First-principles data

r2SCAN meta-GGA run on hexagonal La2O3 (P-3m1), Al on La's site, in its lowest form at each charge (remark: not checked against measurements) finished: (0/-) defect level above the top of the valence band = 4.04 eV, pressure coefficient of the (0/-1) transition level relative to the valence band maximum = 10 meV/GPa, rate of change with pressure of EC − ET for the (0/-1) level = -8 meV/GPa
ωB97M-V//ωB97X-D3(BJ) run on gaseous AlH2(NEt2), name: (diethylamido)dihydridoaluminium finished: contribution of nitrogen 2p atomic orbitals to the molecular orbital that loses an electron on vertical ionization = 69 %, contribution of carbon 2p atomic orbitals to the molecular orbital that loses an electron on vertical ionization = 10 %, contribution of hydrogen 1s atomic orbitals to the molecular orbital that loses an electron on vertical ionization = 10 %, contribution of aluminum 3p atomic orbitals to the molecular orbital that loses an electron on vertical ionization = 8 %, root-mean-square radius of the orbital emptied on vertical ionisation = 1.6 Å
optB88-vdW//PBE0-D3(BJ) run on gas-phase reaction CH2C(OH)CHCO → CH2C(CH)OH + CO (remark: not checked against measurements; a species has a lower, rearranged form) finished: 298 K enthalpy of reaction = 304.9 kJ mol⁻¹
B3LYP-D4/C-PCM with no outer waters run on [MoO2(H3SiO4)2(H2O)2](aq), distorted octahedral, singlet, ligand bound by 2 O, protonated at O ×6; ligand, in any protonation state: silicate finished: bond distance d(O–H) for the H with the most positive atomic charge = 0.970 Å, zero-point vibrational energy = 398.6 kJ mol⁻¹, CN_Mo = 6
r2SCAN meta-GGA run on hexagonal zirconium boride (#191), structure type AlB2, shear plane (11-22), shear direction [-1-123], other σij = 0 finished: strain normal to the shear plane at 1.4% shear strain = 0.1 %, strain normal to the shear plane at 3.5% shear strain = 0.2 %, strain normal to the shear plane at 7% shear strain = 0.5 %, strain normal to the shear plane at 10.5% shear strain = 0.9 %, strain normal to the shear plane at 14% shear strain = 1.5 %, strain normal to the shear plane at 17.5% shear strain = 2.2 %
ωB97X-D3(BJ) run on gaseous PbCl⁻, triplet, anion of: lead monochloride finished: d(Pb–Cl) = 2.614 Å
HSE06 on r2SCAN geometries run on cubic germanium (#227), Ga on Ge's site at the Lomer edge dislocation, Burgers vector 1/2⟨110⟩, line along ⟨110⟩, glide plane (001), core structure: 5/7 ring, one defect per 16.1 Å of line (remark: not checked against measurements; an electronic state is unsure; the crystal between the cell's cores is strongly sheared) finished: lowest-formation-energy charge state in the dislocation core, EF − EV = 12% of Eg = -1 e, equilibrium charge state q in the bulk for EF = E_VBM + 12% of Eg = -1 e
DFT (PBEsol) run on rutile TiO2 with 1 Ti replaced by In and 1 O by F in a supercell of 8 formula units, minimum-energy configuration among those examined, no residual stress, sp. gr. Cm, rutile parent-cell axes (a ≤ b) (remark: not checked against measurements; undoped rutile TiO2 comes out much too soft; includes local shifts around the defects) finished: mean polar displacement Δ_Ti along a = 0.019 Å, average polar displacement of Ti along b = 0.019 Å, avg. Ti polar shift ∥ c = 0.013 Å
LDA + Kubo-Greenwood on PBEsol geometries run on Ni2Al3 (P-3m1), antisite disorder, long-range order parameter 0.75, where 1 is ordered and 0 random, atoms at rest, averaged over directions (remark: not checked against measurements) finished: electrical resistivity in the T → 0 limit = 64.5 μΩ-cm
PBEsol ΔSCF on HSE06 geometries run on amorphous Al2O3 film on amorphous InGaZn4O7, Zn atom (bonded to 3 O at 1.86 to 1.95 Å; 3.1 Å from the defect's centre; 1.6 Å into the amorphous InGaZn4O7 from the interface) at an O vacancy with 2 N in place of 2 O beside it (charge +3; spin moment 1 μB; 1.3 Å into the amorphous Al2O3 from the interface) in a stack (remark: atoms' shifts narrowly missed their lab check; one small model of the interface; includes a wider rearrangement of the stack; atoms move off their sites) finished: ΔEB^initial(Zn 2p) vs. the same atom without the defect = 1.15 eV, final-state contribution to the Zn 2p core-level shift relative to the same atom without the defect = -0.25 eV
B2GP-PLYP-D3(BJ)//ωB97X-D3(BJ) run on gaseous (SiMe2OMe)2O, name: 1,3-dimethoxytetramethyldisiloxane (remark: not checked against measurements; the ion is at best metastable) finished: adiabatic EA (anion relaxes to weakly associated fragments) = -0.34 eV, vertical detachment energy of the anion (weakly bound fragments) = 4.26 eV
rev-vdW-DF2 on r2SCAN+rVV10 geometries run on porous organosilicate glass (SiCOH) with a CH3:Si ratio of 2:3 (Si27C18O45H54 model), reaction Si-CH3 + HCl → Si-Cl + CH4 of one molecule with one Si-CH3 bond, at one 1.84 Å bond picked for a low transition state, with the attacked Si bonded to O at 1.62, O at 1.62, O at 1.63 and C at 1.84 Å, and the leaving C to 3 H and 1 Si at angles of 111°, 111° and 112° to the bond (remark: the same calculation in r2SCAN+rVV10 missed its lab check on reaction energies; the glass is a bond-switching model) finished: final-state energy relative to the free reactant molecule and pristine glass (by-product in the gas phase, negative if exoergic) = -0.97 eV
r2SCAN+rVV10 run on tricarbonyl(1,3-cyclohexadiene)ruthenium adsorbed on TiN(111), with a full layer of O in the places of the next N, non-dissociative adsorption, θ = 1.08 nm⁻² (remark: not checked against measurements; an idealized termination) finished: adsorbate binding energy Eb (more negative = stronger binding) = -0.63 eV
LAK on r2SCAN geometries run on amorphous mixed oxide of indium, gallium and zinc in the atomic proportions 4:2:3, O atom (bonded to 2 In and 2 Zn; 3.24 Å from the defect) at an O vacancy holding one H (charge +1; as H on metal; the missing O was bonded to 3 In and 1 Zn; nearest metals In at 2.1 Å, In at 2.3 Å, Zn at 2.4 Å, In at 2.7 Å and Zn at 3.1 Å) (remark: such values missed their lab check; a learned potential made the glass) finished: nuclear quadrupole coupling constant C_Q of ¹⁷O = 2.23 MHz
HSE06 hybrid DFT run on α-quartz silicon(IV) oxide, Hf at the Si position next to a vacancy on the O sublattice, charge +1, spin 1/2, about C1 symmetry, nucleus: O with 2 Si at 1.59 to 1.64 Å, 1.59 Å from the atom with the most spin (remark: this charge is never the stable one) finished: ¹⁷O HFC principal value Aii (lowest in magnitude) = -42.6 MHz, ¹⁷O HFC principal value Aii (second largest in magnitude) = -43.1 MHz, principal component of A(¹⁷O) with the largest absolute value = -72.2 MHz, core correction A1c to the ¹⁷O Fermi-contact hyperfine coupling = 6.96 MHz
HSE06 ΔSCF on r2SCAN geometries run on diamond cubic Si (Fd-3m), Ge on Si's site next to Zn on Si's site, charge -2, atom: Ge with 3 Si at 2.38 Å and 1 Zn at 2.39 Å, part of the defect (remark: such values missed their lab check; one k-point can split like atoms by about 0.3 eV) finished: Ge 2p BE shift referenced to the germanium-on-silicon defect with charge 0 = -1.26 eV
ωB97M-V/SMD//B3LYP-D4 run on the aqueous cleavage of the Si-C bond of SiF3-CH3 (a cluster model of a low-k organosilicate) by water, 1 further explicit water, in pure water, associative path (remark: this method missed its lab check; a lower path may exist) finished: ΔG‡ at 25 °C (maximum rise in G from the reactants or any prior minimum) = 180.9 kJ mol⁻¹, log10 k (Eyring, per bond, k in s⁻¹, 25 °C, pure water) = -18.9
r2SCAN meta-GGA run on Ni at the Cu(111)/3C-SiC(111) coincidence interface with Si-terminated SiC, Cu replaced by a solute atom 1.0 Å from the interface, coverage one solute per 0.72 nm², 13 and 9 surface cells matched, relative rotation 13.9°, SiC strained -1.4% and -1.4% (remark: not checked against measurements; an idealized interface, with no sites tried inside the SiC) finished: solute segregation energy, referenced to a substitutional site in bulk Cu (negative values favour segregation) = -0.17 eV
LC-ωPBE-D3(BJ)/SMD//B3LYP-D4 run on water-induced Si–H scission in the Si model cluster SiH(SiH3)2-H under aqueous conditions, extra explicit H2O: 4, medium: pure water, mechanism: direct with no adduct, not the lowest path found (remark: this method missed its lab check) finished: ΔG‡ at 25 °C (maximum rise in G from the reactants or any prior minimum) = 127.2 kJ mol⁻¹
B2GP-PLYP-D3(BJ)//ωB97X-D3(BJ) run on the gas-phase dissociation SiH3(OH) → SiH3 + OH (remark: not checked against measurements) finished: bond dissociation energy at 0 K = 5.20 eV
RPBE//rev-vdW-DF2 run on reaction Ru(Me-amd)2(CO)2* + H* → Ru(Me-amd)(CO)2* + HMe-amd* on Ru(0001), HMe-amd: N,N'-dimethylacetamidine, Me-amd: N,N'-dimethylacetamidinate (remark: this method puts whole depositions too far uphill) finished: surface reaction energy ΔE, each adsorbate in its own cell = -0.96 eV
LC-ωPBE-D3(BJ)/SMD//B3LYP-D4 run on the aqueous oxidation of the Si-Si bond of Si(OSiH3)3-SiH3 (a cluster model of silicon under its native oxide) by HO2⁻, 3 further explicit waters, etchant at 1 mol/L, multistep oxidation (remark: this method missed its lab check; no saddle was found, so a constrained structure stands in for it) finished: Gibbs energy of activation Δ‡G for TS1 measured from the isolated reactants (formation of the Si-O bond, 25 °C) = 39.5 kJ mol⁻¹
ωB97X-D3(BJ) run on the gas-phase oxidative addition Ru(dmbd)(CO)2 + Si2H6 → Ru(SiH3)2(dmbd)(CO)2, dmbd: 2,3-dimethylbutadiene (remark: the bond is only partly broken in the product) finished: Si–Si distance of the broken bond in the product = 2.80 Å, product Mayer bond order (MBO) for the broken Si–Si bond = 0.29, Ru-Si distance (shorter new bond in the product) = 2.42 Å, Ru-Si Mayer bond order (shorter new bond in the product) = 0.70, Ru-Si distance (longer new bond in the product) = 2.43 Å, Ru-Si Mayer bond order (longer new bond in the product) = 0.68
B2GP-PLYP-D3(BJ)//ωB97X-D3(BJ) run on gaseous Ir(Me-amd)(CO)2, name: dicarbonyl(N,N'-dimethylacetamidinato)iridium (remark: not checked against measurements) finished: vertical IP = 7.75 eV, IE_ad = 7.51 eV, adiabatic electron affinity Eea = 0.14 eV, anion VDE = 0.90 eV
transition-state theory on ωB97M(2)//PBE0-D3(BJ) with Lindemann falloff run on gas-phase reaction Si(CH3)3(OC(CF3)(CHC(CF3)(O))) → Si(CH2)(CH3)(OC(CF3)(CHC(CF3)(O))) + CH4 (remark: the same calculation in ωB97M-V missed its lab check on main-group rates) finished: log10 of the rate constant in s⁻¹ at 300 °C in 100 Pa of N2 = -20.0
r2SCAN-D4//PBE0-D3(BJ) run on gas-phase reaction V(OtBu)4 + NH3 → V(NH2)(OtBu)3 + tBuOH (remark: not checked against measurements) finished: molar enthalpy of reaction, Δ_rH_m, at 298 K = 65.4 kJ mol⁻¹
r2SCAN+rVV10 run on clean (110) facet of W, butylphosphonic acid adsorbed, simulation cell cross-section 1.13 nm² finished: E_ads of the molecule (negative = bound) = -2.02 eV
ωB97M-V//PBE0-D3(BJ) run on the gas-phase reaction W(NtBu)2(NMe2)2 + HF → W(NtBu)2F(NMe2) + HNMe2 (remark: not checked against measurements; the reactants first form a complex; the barrier from the reactants' complex may be much higher) finished: single-step enthalpy of the transition state relative to separated reactants at 298 K = -25.5 kJ mol⁻¹, one-step free-energy barrier at T = 298 K and p = 1 bar, measured from the isolated reactants = 23 kJ mol⁻¹, one-step free-energy barrier at T = 500 K and p = 1 bar, measured from the isolated reactants = 56 kJ mol⁻¹, one-step free-energy barrier at T = 700 K and p = 1 bar, measured from the isolated reactants = 88 kJ mol⁻¹
RPBE//rev-vdW-DF2 run on surface reaction cyclo[CCCCHCHCH](a) → CCHCHCHCC(a) on the Ir(111) facet finished: intrinsic activation energy of the surface step, from the adsorbed reactant = 0.97 eV
B3LYP-D4/C-PCM with no outer waters run on [Cu(C6H12NO4)(H2O)](aq), roughly tetrahedral, singlet, ligand bound by 1 alcohol OH, 1 amine N and 1 carboxyl O, protonated at alcohol O and coordinated alcohol O; ligand, in any protonation state: bicinate finished: bond distance d(O–H) for the H with the most positive atomic charge = 0.970 Å, zero-point vibrational energy = 569.9 kJ mol⁻¹, CN_Cu = 4
transition-state theory on optB88-vdW//r2SCAN+rVV10 run on amorphous Al2O3 with 7.2×10¹⁴ OH/cm², reaction [C5H7O2]* + Mo(PhEt)2 → [C5H7O2]Mo(PhEt)* + PhEt (Mo(PhEt)2 = bis(ethylbenzene)molybdenum) at a full inhibitor layer of acetylacetone (enol) (bound by Hacac + OH* → C5H7O2* + H2O; 3.6 per nm²), at a gas pressure of 10 Pa, in a 1.11 nm² simulation cell (remark: not checked against measurements; crowded by its periodic images; from a constrained structure, not a true saddle; one patch of a glass that a learned potential made; the slab has a lower form; the top may be a constrained point on the way into the layer; the true top may be higher; with estimated vibrations) finished: Ea(from adsorbed state, 250 °C) in the Arrhenius rate law = 2.36 eV, log k (base 10, k in s⁻¹) for the surface reaction from the adsorbed state at 250 °C = -10.5
r2SCAN-D4//ωB97X-D3(BJ) run on gas-phase electron-impact dissociative ionization MoH2F2 + e⁻ → F⁺ + MoH2F + 2e⁻ (remark: not checked against measurements; a ground state's spin is unsure) finished: thermochemical threshold at 0 K = 22.97 eV